DFT results

We ran HSE06 on a Ga dangling bond with two As and one O back-bond near the Al2O3/Ga-terminated GaAs(001) interface (0.8 Å into the GaAs from interface 1, the upper cation-terminated (001) face of GaAs against Al2O3, total charge 0, reaction: among the atoms of Ga-H + H′2, a step that breaks Al-H and H-H and forms Ga-H and H-H) (remark: one path at one site in one model; not checked against measurements) and found that its E_final − [E(isolated neutral passivated site) + E(H2, gas)] is 0.71 eV.
We ran r2SCAN+rVV10 on a dangling bond of N3≡Ga• type near the SiO2 interface with both polar faces of Al0.25Ga0.75N (0.6 Å into the Al0.25Ga0.75N from interface 1, the metal face, (0001), of Al0.25Ga0.75N against SiO2, total charge 0, reaction: among the atoms of Ga-H + H′2, a step that breaks Ga-H and H-H and forms Ga-O and H-H) (remark: one path at one site in one model; the H2 is bound to the site; the products have a lower arrangement; not checked against measurements) and found that its E_final − [E(isolated neutral passivated site) + E(H2, gas)] is 0.13 eV.
We ran r2SCAN+rVV10 on a dangling bond of N3≡Ga• type near the SiO2 interface with both polar faces of GaN (0.7 Å into the GaN from interface 1, the Ga face, (0001), of GaN against SiO2, total charge 0, reaction: among the atoms of Ga-H + H′2, a step that breaks Ga-O, Ga-H and H-H and forms Ga-H and H-H) (remark: one path at one site in one model; the products have a lower arrangement; not checked against measurements) and found that its E_final − [E(isolated neutral passivated site) + E(H2, gas)] is 0.49 eV.
We ran RPBE on Ge dangling bond back-bonded to two Ge and one O near the HfO2/Ge(001) interface (0.4 Å into the Ge from interface 2, the lower (001) face of Ge against HfO2, total charge 0, reaction: Ge-H + H′2 → Ge-H′ + HH′) (remark: one path at one site in one model; an end point may not be fully relaxed; not checked against measurements) and found that its E_final − [E(isolated neutral passivated site) + E(H2, gas)] is 0.92 eV.